{"formula": "RuSi (ruthenium monosilicide)", "sg": "Pm-3m, no. 221", "case": "free-standing (100) nanofilm (thickness 1.02 nm), 7 atomic layers, both faces Si-terminated", "xc": "DFT-r2SCAN", "remark": "magnetic here, unlike the bulk, perhaps spuriously; functionals differ widely on its moments", "electronic density of states at the Fermi energy, N(EF) [states/(eV atom)]": 0.307}
{"formula": "parallel bilayer of GaSe-type AlS on H-MoTe2 midway between AbA BccB and AbA CaaC stacking", "case": "sites lettered from the bottom, anions in capitals, strained to a common lattice", "xc": "optB86b-vdW", "remark": "not checked against measurements; sensitive to the choice of valence shells", "energy relative to AbA BccB stacking [meV per unit cell]": 18.13, "van der Waals gap (distance between facing atomic planes) [Å]": 3.472}
{"formula": "amorphous Al2O3 with 7.2 OH per nm²", "case": "tricarbonyl(trimethylenemethane)ruthenium adsorbed on a full inhibitor layer of butylphosphonic acid (bound by BuPO3H2 + OH* → PC4H10O3* + H2O; 5.4 per nm²), less one molecule per cell,, 1.11 nm² cell", "xc": "transition-state theory on rev-vdW-DF2//r2SCAN+rVV10", "remark": "not checked against measurements; one patch of a glass that a learned potential made; the reference layer relaxed to a lower form; the slab has a lower form; with estimated vibrations", "common logarithm of k_des in s⁻¹ for the molecularly adsorbed species leaving intact at 150 °C": 12.5}
{"formula": "YAG (YAG)", "case": "sulfur substitutional on oxygen", "xc": "DD-RSH-CAM", "shortest S–O separation, defect charge +6 [Å]": 1.50, "S off-site displacement, q = +6 [Å]": 1.54, "shortest S–O separation, defect charge +4 [Å]": 1.57, "S off-site displacement, q = +4 [Å]": 1.24, "shortest S–O separation, defect charge +2 [Å]": 1.66, "S off-site displacement, q = +2 [Å]": 0.71}
{"formula": "Si(100)-(2×1) with a monolayer of hydrogen (one H on every dimerized Si)", "case": "reaction Si-H* + Si2H6 → Si-SiH3* + SiH4 (ligand exchange on a hydrogen-ended surface), 1.18 nm² cell", "xc": "r2SCAN+rVV10", "length of the new Si-Si bond in the product [Å]": 2.33}
{"formula": "one Ni atom on a free-standing 1H-WSe2 sheet with an O impurity on one Se site of the upper surface", "case": "where it lands from below", "xc": "r2SCAN+rVV10", "remark": "this method missed its lab check", "Δz from the sheet mid-plane (positive upward) [Å]": -2.58}
{"formula": "aqueous [Ce(NO3)(OH)(H2O)6]⁺", "case": "distorted tricapped trigonal prismatic, doublet, ligand bound by 2 O; ligand, in any protonation state: nitrate", "xc": "B3LYP-D4/C-PCM with no outer waters", "r(O–H) for the most positive H [Å]": 0.970, "zero-point energy correction [kJ mol⁻¹]": 437.7, "co-ordination number of the cerium centre": 9}
{"formula": "F-covered Nb(110) (7.3 F atoms per nm² on the terrace)", "case": "etch step *NbF2 + *F → NbF3(g) (the Nb is an adatom, and takes F from the terrace), 1.23 nm² cell", "xc": "r2SCAN+rVV10", "remark": "not checked against measurements", "surface reaction energy before product desorption [eV]": 0.72}
{"formula": "amorphous InGaZnO_x (In/Ga/Zn molar ratio 4/2/3)", "case": "O atom (bonded to 3 In and 1 Zn at 2.02 to 2.33 Å), defect-free, quenched sample 1", "xc": "HSE06 on r2SCAN geometries", "remark": "such values missed their lab check; a learned potential made the glass", "¹⁷O quadrupole coupling constant (C_Q) [MHz]": -1.92}
{"formula": "amorphous HfO2 film surface with an areal OH density of 6.7/nm²", "case": "tricarbonyl(trimethylenemethane)ruthenium adsorbed on a full inhibitor layer of (dimethylamino)trimethylsilane (bound by SiMe3(NMe2) + H* → SiC3H9* + C2H7N; 2.5 per nm²), 1.19 nm² cell", "xc": "r2SCAN+rVV10", "remark": "one patch of a glass that a learned potential made", "shortest carbon–hydrogen distance, from the molecule to the surface [Å]": 2.61, "Δz of the precursor's Ru from the undisturbed layer's top heavy atom, positive above it [Å]": 0.2, "sum of the Bader net atomic charges over the adsorbed molecule [e]": -0.01}
{"formula": "dissociative electron attachment to gas-phase CF2ClI yielding CFClI⁻ + F", "xc": "B2GP-PLYP-D3(BJ)//ωB97X-D3(BJ)", "remark": "not checked against measurements", "thermochemical threshold at 0 K [eV]": 2.47}
{"formula": "amorphous SiO2 film surface with an areal OH density of 4.1/nm²", "case": "TiI4 adsorbed, 1.45 nm² cell", "xc": "HSE06-D3(BJ)//r2SCAN+rVV10", "remark": "not checked against measurements; one patch of a glass that a learned potential made; the slab has a lower form", "adsorption energy for molecular (undissociated) adsorption, negative if favorable [eV]": -1.07}
{"formula": "model 2 of the SiO2/Si(001) interface", "case": "Si dangling bond (backed by three Si, a centre of the Pb family) near the interface, 1.2 Å into the Si from interface 2, total charge 0, reaction: Si-H + H2O → Si-OH + H2", "xc": "DFT-r2SCAN", "remark": "one path at one site in one model; a route with other bond changes is lower; not checked against measurements", "activation energy of the forward reaction [eV]": 1.81, "activation energy for the reverse reaction, Ea,r [eV]": 2.14}
{"formula": "cation-codoped polar orthorhombic HfO2 containing Al (6.25% of cation sites) and Nb (6.25% of cation sites)", "case": "(001) film at 0% biaxial strain, one quasi-random Hf28Al2Nb2O64 cell", "xc": "DFT (LDA)", "remark": "not checked against measurements", "calculated E_gap (counting any defect levels) [eV]": 3.17}
{"formula": "the reaction SiH3OCH(CH2N(CH3)2)(CH3)* → dmap* + SiH3* on Ni/Si-terminated NiSi(010) (axes b < a < c)", "case": "dmap: 1-dimethylamino-2-propoxide", "xc": "RPBE//rev-vdW-DF2", "remark": "not checked against measurements; a pose with a barely broken bond is lower", "reaction energy with each species adsorbed separately [eV]": -0.94}
{"formula": "4H-silicon carbide", "case": "nickel in an interstitial position, 4H polytype, neutral", "xc": "HSE06 (partly with r2SCAN force constants) + T-matrix", "remark": "not checked against measurements; from a small supercell, whose images affect the defect strongly", "resonance frequency for phonon scattering [THz]": 4.9}
{"formula": "zincblende aluminum arsenide", "case": "phosphorus substitutional on arsenic", "xc": "DFT-r2SCAN", "phosphorus Bader net charge at a total defect charge of 0 [e]": -2.20}
{"formula": "ordered Hf0.5Zr0.5O2", "sg": "Pc, no. 7", "case": "hydrogen in an interstitial position neighboring a strontium substitutional on hafnium, polar orthorhombic phase, Hf and Zr in alternate (001) planes, charge -3, C1 symmetry, local vibrational mode: the highest of 3", "xc": "DFT-r2SCAN", "KE(defect H)/KE(mode)": 0.98}
{"formula": "tetragonal (P42/nmc) Hf0.5Zr0.5O2 with Ti on 12.5% of the cation sites", "case": "stress-free, one quasi-random Hf14Zr14Ti4O64 cell", "xc": "r2SCAN+rVV10", "remark": "not checked against measurements; the tetragonal cell is distorted, and is tetragonal only on average", "VRH bulk modulus [GPa]": 161, "shear modulus G (VRH) [GPa]": 36}
{"formula": "bare, unpassivated (110) GaAs", "case": "Br atom (bonded to Ga of the surface) of reacted HBr (split into Br (on Ga) and H (on As)), coverage 0.74 per nm²", "xc": "PBEsol ΔSCF on r2SCAN+rVV10 geometries", "remark": "not checked against measurements; other products may be lower", "Br 3d5/2 binding energy shift relative to Br bonded to H in gas-phase HBr [eV]": -4.27}
{"formula": "first intermediate in the aqueous cleavage of the Si-C bond of Si(OH)F2-CH3 (a cluster model of a low-k organosilicate) by HF2⁻", "case": "3 further explicit waters, etchant at 1 mol/L, associative path; at this point: adduct", "xc": "B3LYP-D4/C-PCM", "d(Si–C) for the bond to the leaving group [Å]": 1.863}
{"formula": "polar orthorhombic (Pca21) Hf0.5Zr0.5O2 with Ti on 6.25% of the cation sites", "case": "(111) film at -1% biaxial strain, one quasi-random Hf15Zr15Ti2O64 cell, uniform polarization reversal with oxygen crossing the cation planes, through Pbcm", "xc": "HSE06 on r2SCAN+rVV10 geometries", "remark": "not checked against measurements", "ferroelectric switching barrier [meV per formula unit]": 156.6}
{"formula": "amorphous InZnO_x (In/Zn = 1/1)", "case": "In atom (with a share of the trapped electrons; neighbours O at 2.04, 2.42 and 2.43 Å; H at 2.35 Å; nearest metal In at 2.82 Å; 2.22 Å from the defect) at an O vacancy holding one H (charge -1; as H on metal; the missing O was bonded to 1 In and 3 Zn; nearest metals Zn at 1.8 Å, Zn at 2.1 Å, In at 2.2 Å, Zn at 2.4 Å and Zn at 3.3 Å)", "xc": "DFT-r2SCAN", "remark": "not checked against measurements; a learned potential made the glass; it may ionize in a larger cell; metals trap two of the electrons, and in HSE06 such forms are almost never as stable as charge +1; without the cell's charged background, about 0.2 eV higher per unit of positive charge; with the core hole its sign may differ", "initial-state In 1s binding energy relative to the average for indium in the defect-free film [eV]": 0.64, "In 1s binding energy shift in the initial-state approximation, relative to the same atom without the defect [eV]": 0.49}
{"formula": "gas-phase reaction AlH2(SiH3) → AlH(SiH3) + H", "xc": "ωB97M-V//PBE0-D3(BJ)", "remark": "not checked against measurements", "enthalpy of bond dissociation at 298 K [kJ mol⁻¹]": 349.4, "free energy change ΔG for the reaction at 298 K, 1 bar [kJ mol⁻¹]": 317, "free energy change ΔG for the reaction at 500 K, 1 bar [kJ mol⁻¹]": 295, "free energy change ΔG for the reaction at 700 K, 1 bar [kJ mol⁻¹]": 272}
{"formula": "CoAl (cobalt aluminide)", "sg": "Pm-3m, no. 221", "case": "in tension along [111], other stresses relaxed", "xc": "DFT-r2SCAN", "remark": "run without spin, though a magnetic state lies lower at the highest stress", "energy relative to the unstrained structure at 1% tensile strain [meV per atom]": 1.2, "energy relative to the unstrained structure at 2.5% tensile strain [meV per atom]": 7.7, "energy relative to the unstrained structure at 5% tensile strain [meV per atom]": 28.7, "energy relative to the unstrained structure at 7.5% tensile strain [meV per atom]": 60.0, "energy relative to the unstrained structure at 10% tensile strain [meV per atom]": 99.1, "energy relative to the unstrained structure at 12.5% tensile strain [meV per atom]": 143.8}
{"formula": "non-crystalline InGaZnO4 formed by cooling at 270 kelvin per picosecond", "case": "Ga atom (neighbours O at 1.79, 1.89 and 1.90 Å; nearest metal Ga at 2.98 Å; 1.7 Å from the defect) with the most spin in its sphere at an O vacancy (charge +1; the missing O was bonded to 1 In, 1 Ga and 2 Zn; nearest metals Ga at 1.7 Å, In at 2.4 Å, Zn at 2.4 Å, Zn at 2.9 Å and Zn at 3.4 Å)", "xc": "HSE06 on r2SCAN geometries", "remark": "a learned potential made the glass; the structure isn't a minimum in HSE06; this form is never the stable one in HSE06", "local s spin magnetization inside the PAW sphere [electrons]": 0.079, "p-electron spin moment of the atom within its PAW sphere [electrons]": 0.094, "d-projected spin population within the atomic PAW sphere [electrons]": 0.015}
{"formula": "aqueous Si(OH)3-CH2SiH3 + OH⁻ reaction (Si-C bond broken, SiC or SiCO cluster model)", "case": "1 further explicit water, etchant at 1 mol/L, associative path", "xc": "r2SCAN-D4/SMD//B3LYP-D4", "remark": "this method missed its lab check; with so few waters the separated reactants lie too high, so the etchant seems too reactive", "Δ‡G at 25 °C (greatest increase from the reactants or any preceding local minimum) [kJ mol⁻¹]": 90.5, "log10 k (Eyring, per bond, k in s⁻¹, 25 °C, 1 M etchant)": -3.1}
{"formula": "HfF4(100) slab", "case": "reaction Hf(hfac)3* + F* + Hhfac(g) → Hf(hfac)4* + HF(g) at a top Hf atom (originally bonded to 6 F), 1.52 nm² cell", "xc": "HSE06-D3(BJ)//r2SCAN+rVV10", "remark": "not checked against measurements; a state may be metastable; crowded by its periodic images", "reaction energy of the ligand's uptake [eV]": 1.46}
{"formula": "(B, Y) co-doped layered hexagonal AlN with 12.5% B and 12.5% Y on the cation sites, layers held flat", "case": "stress-free, one quasi-random Al36B6Y6N48 cell", "xc": "HSE06 on r2SCAN+rVV10 geometries", "remark": "this method missed its lab check", "calculated E_gap (counting any defect levels) [eV]": 3.48}
{"formula": "gaseous ZnC9H21NO in the saturated vapor over solid Zn2(C7H16NO)2(Et)2 (C7H16NO has SMILES CN(C)CCC(C)(C)[O-])", "case": "molecular crystal, space group P21/c, 2 formula units per primitive cell", "xc": "r2SCAN-D4//rev-vdW-DF2", "remark": "the same calculation in rev-vdW-DF2 missed its lab check on differences between like compounds; melting and decomposition are ignored; this method overstates metal-organics' vapor pressures, on average over tenfold", "mole fraction at the temperature giving a vapor pressure of 1 Torr": 1.1e-06}
{"formula": "gaseous GeCl(NH2)", "case": "name: amidochlorogermanium", "xc": "ωB97X-D3(BJ)", "ZPVE [eV]": 0.737, "min. harmonic vib. freq. [cm-1]": 221, "maximum harmonic vibrational wavenumber [cm-1]": 3704}
{"formula": "SiH2OCH(CH2N(CH3)2)(CH3)* → dmap* + SiH2* on Ni(111)", "case": "dmap: 1-dimethylamino-2-propoxide", "xc": "r2SCAN+rVV10//rev-vdW-DF2", "remark": "the same calculation in rev-vdW-DF2 missed its lab check", "transition-state energy relative to the adsorbed reactant [eV]": 0.79}